Q: What does HSE06+D3 give for CAsF5N2OTe2 (#14)?
A: The volume per atom is 16.9 A^3/atom.

Task: estimate the N12 result for In3Al2Sb2As3 (#44) (under biaxial strain of +2% in the (010) plane).
Answer: calculated E_gap 0.00 eV

Task: estimate the PBEsol result for GaBN2 (#115) (-1% axial strain in the [110] direction) (remark: doubtful: the result may have an error that comes from the set-up or the analysis).
Answer: electron band mass 0.46 m_0

Task: estimate the HSE06+D3(BJ) result for Ti2SiAsTe2 (#115).
Answer: ΔEf -0.80 eV atom⁻¹

Task: estimate the PET-OMat-S+D3(BJ) (machine-learned potential) result for AlInTe3 (#160).
Answer: second-order elastic constant C44 9.38 GPa and Poisson's ratio (Hill) 0.329

Q: What does SevenNet-0+D3(BJ) (machine-learned potential) give for LiScPb2O6 (#146)?
A: The lowest zone-center optical phonon frequency (negative if imaginary) is 108.9 1/cm.

Task: estimate the MACE-MPA-0 (machine-learned potential) result for HgZn2SeTe2 (C222).
Answer: ΔEf -0.29 eV atom⁻¹

Task: estimate the PBE0-1/3 result for orthorhombic cesium lead bromide.
Answer: calculated E_gap 4.95 eV

Task: estimate the PBEsol+SOC result for MnN2Se2 (#164) (under biaxial strain of +1.5% in the (0001) plane).
Answer: mean density of states in a window of roughly ±0.2 eV centred on EF 0.202 states/eV per atom, maximum site-projected spin moment 3.031 μ_B and maximum magnitude of the site-projected orbital moment 0.033 μ_B

Task: estimate the PBEsol result for TaNi (#51).
Answer: bulk modulus K 226 GPa

Q: What does r2SCAN give for strontium orthogermanate (#70) (-0.8% axial strain in the [100] direction)?
A: The volume per atom is 16.1 A^3/atom.

Q: What does PBEsol give for Nb2Ti3V4 (#164)?
A: The mean density of states in a window of roughly ±0.2 eV centred on EF is 1.310 states/eV per atom, the arithmetic mean of the Voigt and Reuss shear moduli is 46.49 GPa, the E_Hill is 126.8 GPa, the second-order elastic constant C11 is 222.9 GPa, the second-order elastic constant C12 is 102.5 GPa and the second-order elastic constant C13 is 133.0 GPa.